tetragonal Al2SiTe (I-42d, #122) was studied in r2SCAN, where its E_form equals -0.20 eV per atom. Within PBEsol, with the gap widened to HSE06's, BeGeP2 (I-42d) is found to have an ε∞ (scissor-corrected to the HSE06 gap) of 9.3 and a static relative permittivity εr with the bandgap opened to match HSE06 of 10.5.